First-principles data

Task: estimate the LAK on r²SCAN geometries result for a Ga atom (bonded to 4 O; 3.27 Å from the defect) at an O vacancy (charge +2; the missing O was bonded to 1 In, 1 Ga and 1 Zn; nearest metals Zn at 1.7 Å, In at 2.3 Å, Ga at 2.3 Å, Ga at 3.3 Å and Zn at 3.5 Å) in amorphous InGaZnO4 of low density (4.75 g/cm³) (remark: such values missed their lab check; a learned potential made the glass).
Answer: quadrupole coupling C_Q of ⁷¹Ga 21.3 MHz

Task: estimate the HSE06 on r²SCAN geometries result for Ti on Si's site at the 30° Shockley partial in Si (space group Fd-3m) (Burgers vector 1/6⟨112⟩, line along ⟨110⟩, glide plane (111), core structure: glide set, with its core atoms paired along the line, one defect per 15.4 Å of line) (remark: the same calculation in r2SCAN missed its lab check).
Answer: binding energy to the dislocation (positive if they attract, Fermi level 0.16 eV above the valence band) 0.97 eV and binding energy to the dislocation (positive if they attract, Fermi level 1.11 eV above the valence band) 0.84 eV

Q: What does transition-state theory on r²SCAN+rVV10 give for the etch step (*O)SiF3 + HCl(g) → *OH + SiClF3(g) (HCl breaking the last Si-O back bond; once the site has reacted with 2 HF) on α-cristobalite SiO2(101) with 4.9 Q3 silanols per nm² (surface unit cell of 1.63 nm²) (remark: this method missed its lab check on barriers)?
A: The log10 of the rate of crossing the barrier in s⁻¹ (from the gas at 1 Torr, per free site, 25 °C) is -12.7, the log10 of the rate of crossing the barrier in s⁻¹ (from the gas at 1 Torr, per free site, 250 °C) is -6.5, the log10 of the rate of crossing the barrier in s⁻¹ (from the gas at 1 Torr, per free site, 600 °C) is -3.1, the log10 of the rate constant of crossing the barrier in s⁻¹ (from the adsorbed state, 25 °C) is -10.5, the log10 of the rate constant of crossing the barrier in s⁻¹ (from the adsorbed state, 250 °C) is -1.0 and the log10 of the rate constant of crossing the barrier in s⁻¹ (from the adsorbed state, 600 °C) is 4.0.

Task: estimate the transition-state theory on optB88-vdW//r²SCAN+rVV10 result for dichlorobis(cyclopentadienyl)hafnium adsorbed on a full inhibitor layer of (dimethylamino)trimethylsilane (bound by SiMe3(NMe2) + H* → SiC3H9* + C2H7N; 2.5 per nm²) on amorphous HfO2 surface with an OH density of 6.7 nm⁻² (1.19 nm² surface unit cell) (remark: not checked against measurements; one patch of a glass that a learned potential made; with estimated vibrations).
Answer: Arrhenius activation energy of molecular desorption (250 °C) 0.93 eV, log10 of the rate constant of molecular desorption in s⁻¹ (150 °C) 6.6, log10 of the rate constant of molecular desorption in s⁻¹ (250 °C) 8.7 and log10 of the rate constant of molecular desorption in s⁻¹ (350 °C) 10.1

Task: estimate the PBEsol (partly with r²SCAN force constants) + T-matrix and Boltzmann transport result for Ni_Ga in hexagonal gallium nitride (defect conc. 1E20/cm³, zero charge, 3 unpaired e⁻) (remark: the same calculation in r2SCAN missed its lab check; leaves out scattering by the defect's spin or reorientation).
Answer: mean phonon-defect scattering rate from the mass change alone (1 THz) 0.0012 ns⁻¹, mean phonon-defect scattering rate from the mass change alone (1.5 THz) 0.0063 ns⁻¹, mean phonon-defect scattering rate from the mass change alone (2 THz) 0.021 ns⁻¹, mean phonon-defect scattering rate from the mass change alone (3 THz) 0.13 ns⁻¹, mean phonon-defect scattering rate from the mass change alone (4 THz) 0.70 ns⁻¹ and mean phonon-defect scattering rate from the mass change alone (6 THz) 3.9 ns⁻¹

Task: estimate the ωB97M-V//r²SCAN+rVV10 result for the reaction O-H* + Hf(NO3)4 → O-Hf(NO3)3* + HNO3 on amorphous MoO3 with 4.1 OH per nm² (a model of molybdenum's native oxide) (1.46 nm² cell) (remark: not checked against measurements; a structure isn't fully relaxed; one patch of a glass that a learned potential made).
Answer: reaction energy (from the separated reactants to the separated products) -0.52 eV

Task: estimate the ωB97X-D3(BJ) result for the gas-phase reaction Si(CH3)3(OCH3) + cyclo[NHSiH2NHSiH2] → Si(CH3)3(NHSiH2NHSiH2OCH3) (second reactant: a molecular model of a silazane ring of two Si; surface modeled: silicon nitride).
Answer: Hirshfeld charge on the less positive Si at the reaction site in the product 0.42 e and Hirshfeld charge on the more positive Si at the reaction site in the product 0.43 e

Q: What does r²SCAN+rVV10 give for polar orthorhombic (Pca21) Hf0.5Zr0.5O2 with Ti on 6.25% of the cation sites ((111) film at 0% biaxial strain, one quasi-random Hf15Zr15Ti2O64 cell)?
A: The effective coordination number of O is 3.4 and the mean bond length of O is 2.126 Å.

Task: estimate the r²SCAN+rVV10 result for the reaction O-H* + O-SiH2I* → (O)2SiH2* + HI (later ligand exchange; following O-H* + SiH2I2 → O-SiH2I* + HI; the grafted Si is bonded to one O of the surface) on hydroxyl-terminated α-Al2O3(0001), 15.3 bridging OH per nm² (surface cell area 1.37 nm²) (remark: this method missed its lab check on barriers; a lower path may exist; the products lie above the transition state; the saddle covers only part of the step).
Answer: activation barrier 0.67 eV

Q: What does r²SCAN give for the Mg atom at the Σ3 twist boundary on the (110) plane of bcc Mo (solute coverage of one atom per 0.84 nm²) (remark: this method missed its lab check)?
A: The segregation energy from a substitutional site in bulk Mo (negative if bound) (most stable site) is 0.03 eV.

Q: What does r²SCAN+rVV10 give for an SnS-type monolayer of SnSe (at +4% biaxial strain, uniform polarization reversal at fixed lattice, s is the path length over all atoms) (remark: not checked against measurements)?
A: The energy relative to the start at s = 0.2 Å is 40.0 meV per 4-atom cell, the energy relative to the start at s = 0.4 Å is 97.4 meV per 4-atom cell, the energy relative to the start at s = 0.62 Å is 122.7 meV per 4-atom cell, the energy relative to the start at s = 0.78 Å is 109.2 meV per 4-atom cell and the energy relative to the start at s = 0.97 Å is 91.8 meV per 4-atom cell.

Task: estimate the HSE result for Tc on Ga's site in monoclinic Ga2O3 (on the Ga site with 6 O neighbours at a mean 2.00 Å, net spin 1 μB at charge +3 and 2 μB at charge +2, in a metastable form at charge +3).
Answer: transition level above valence band (+3/+2) 0.22 eV and transition level below conduction band (+3/+2) 3.99 eV